DFT results

| Crystal | Space group | Theory | Result |
|---|---|---|---|
| Tl5AsSe4Br2 | Amm2 | r²SCAN+rVV10 | average QTAIM atomic volume of Tl 32.0 Å3; average QTAIM atomic volume of As 17.7 Å3; average QTAIM atomic volume of Se 32.9 Å3; average QTAIM atomic volume of Br 37.0 Å3 |
| Er3Co11B4 | P6/mmm | r2SCAN | average QTAIM atomic volume of Er 14.0 Å3; average QTAIM atomic volume of Co 12.1 Å3; average QTAIM atomic volume of B 8.2 Å3 |
| Ge2Na3NpTe6 | C2/m | r²SCAN+rVV10 | average QTAIM atomic volume of Na 10.1 Å3; average QTAIM atomic volume of Np 22.1 Å3; average QTAIM atomic volume of Ge 19.5 Å3; average QTAIM atomic volume of Te 44.0 Å3 |
| IrLa6Rh2Ru | R3 | r2SCAN | average QTAIM atomic volume of La 27.6 Å3; average QTAIM atomic volume of Ru 31.7 Å3; average QTAIM atomic volume of Rh 31.3 Å3; average QTAIM atomic volume of Ir 33.7 Å3 |
| O12Rb4SnU3 | Im-3m | r2SCAN | average QTAIM atomic volume of Rb 23.0 Å3; average QTAIM atomic volume of U 14.3 Å3; average QTAIM atomic volume of Sn 18.3 Å3; average QTAIM atomic volume of O 15.0 Å3 |
| CaGeIr2Ti | I-4m2 | r2SCAN | average QTAIM atomic volume of Ca 13.0 Å3; average QTAIM atomic volume of Ti 10.3 Å3; average QTAIM atomic volume of Ir 26.3 Å3; average QTAIM atomic volume of Ge 16.4 Å3 |
| Ba2Fe2N3Na | C2/c | r2SCAN | average QTAIM atomic volume of Na 9.4 Å3; average QTAIM atomic volume of Ba 27.1 Å3; average QTAIM atomic volume of Fe 15.7 Å3; average QTAIM atomic volume of N 16.6 Å3 |
| NaAgNpCl6 | P-31c | r²SCAN+U | average QTAIM atomic volume of Na 9.1 Å3; average QTAIM atomic volume of Ag 20.2 Å3; average QTAIM atomic volume of Np 18.4 Å3; average QTAIM atomic volume of Cl 32.1 Å3 |
| PPd8Sb2 | C2/m | r2SCAN | average QTAIM atomic volume of Pd 16.3 Å3; average QTAIM atomic volume of Sb 17.3 Å3; average QTAIM atomic volume of P 12.5 Å3 |
| ScSn5 | Cmmm | r2SCAN | average QTAIM atomic volume of Sc 13.4 Å3; average QTAIM atomic volume of Sn 28.1 Å3 |
| C11H11N3O2 | P-1 | r²SCAN+rVV10 | average QTAIM atomic volume of C 9.9 Å3; average QTAIM atomic volume of H 5.8 Å3; average QTAIM atomic volume of O 15.0 Å3; average QTAIM atomic volume of N 13.5 Å3 |
| BiMnO6Rh | P42nm | r²SCAN+U | average QTAIM atomic volume of Bi 12.9 Å3; average QTAIM atomic volume of Mn 7.2 Å3; average QTAIM atomic volume of Rh 11.3 Å3; average QTAIM atomic volume of O 11.8 Å3 |
| Y2ScSi2 | Immm | r2SCAN | average QTAIM atomic volume of Y 17.9 Å3; average QTAIM atomic volume of Sc 16.2 Å3; average QTAIM atomic volume of Si 30.1 Å3 |
| Br12Sn5Tl | C2/m | r²SCAN+rVV10 | average QTAIM atomic volume of Tl 32.3 Å3; average QTAIM atomic volume of Sn 22.9 Å3; average QTAIM atomic volume of Br 38.3 Å3 |
| GeMnO3 | C2/c | r²SCAN+U | average QTAIM atomic volume of Mn 10.0 Å3; average QTAIM atomic volume of Ge 8.0 Å3; average QTAIM atomic volume of O 13.9 Å3 |
| MnNi4Pt4 | I4/mmm | r2SCAN | average QTAIM atomic volume of Mn 9.6 Å3; average QTAIM atomic volume of Ni 10.5 Å3; average QTAIM atomic volume of Pt 16.7 Å3 |
| Ruddlesden–Popper KLaO4Ti | - | r2SCAN | average QTAIM atomic volume of K 18.5 Å3; average QTAIM atomic volume of La 17.8 Å3; average QTAIM atomic volume of Ti 7.1 Å3; average QTAIM atomic volume of O 14.0 Å3 |
| ordered Fr2Te0.5Se0.5 | P4/mmm | r²SCAN+rVV10 | average QTAIM atomic volume of Fr 47.3 Å3; average QTAIM atomic volume of Te 63.3 Å3; average QTAIM atomic volume of Se 51.5 Å3 |
| NiVO3 | P-1 | r²SCAN+U | average QTAIM atomic volume of Ni 8.6 Å3; average QTAIM atomic volume of V 6.9 Å3; average QTAIM atomic volume of O 11.2 Å3 |
| C24H20N4O4 | P-1 | r²SCAN+rVV10 | average QTAIM atomic volume of C 10.1 Å3; average QTAIM atomic volume of H 5.3 Å3; average QTAIM atomic volume of O 16.3 Å3; average QTAIM atomic volume of N 12.9 Å3 |
| LiBBr4 | P-42c | r²SCAN+rVV10 | average QTAIM atomic volume of Li 3.8 Å3; average QTAIM atomic volume of B 4.5 Å3; average QTAIM atomic volume of Br 38.2 Å3 |
| CaMoO3(SeO3) | P-1 | r2SCAN | average QTAIM atomic volume of Ca 11.9 Å3; average QTAIM atomic volume of Mo 9.0 Å3; average QTAIM atomic volume of Se 14.1 Å3; average QTAIM atomic volume of O 14.0 Å3 |
| NpO6SrV | P312 | r²SCAN+U | average QTAIM atomic volume of Sr 17.8 Å3; average QTAIM atomic volume of Np 14.4 Å3; average QTAIM atomic volume of V 6.9 Å3; average QTAIM atomic volume of O 15.4 Å3 |
| Ge2P2Se6 | Pc | r²SCAN+rVV10 | average QTAIM atomic volume of Ge 21.3 Å3; average QTAIM atomic volume of P 14.7 Å3; average QTAIM atomic volume of Se 30.5 Å3 |